r2SCAN+rVV10 predicts that monoclinic (H3O)2ZrF6 (C2/c) has a formation energy per atom of -2.29 eV per atom.
r²SCAN gives CaPt2AlSi (P4/nmm) a formation energy per atom of -1.09 eV per atom.
r2SCAN+rVV10 gives orthorhombic zinc hypophosphite (Pmma) a formation energy per atom of -1.23 eV per atom.
r²SCAN gives monoclinic K4Be3O5 (C2/c) a formation energy per atom of -2.20 eV per atom.
r²SCAN gives monoclinic Sr6GaRu2O12 (C2/m) a formation energy per atom of -2.48 eV per atom.
r²SCAN gives monoclinic CdZn2O3 (Cc) a formation energy per atom of -1.46 eV per atom.
r²SCAN predicts that tetragonal La2Be2GeO7 (P-421m) has a formation energy per atom of -3.10 eV per atom.
r²SCAN predicts that tetragonal BaNd2MnS5 (I4/mcm) has a formation energy per atom of -2.13 eV per atom.